We ran DFT-r2SCAN on the (01-12) facet of BaSnF6 (R-3) (outermost layer F, subsurface F) and found that its change in distance of the outermost F atoms from the slab midplane on relaxation is -0.01 angstrom.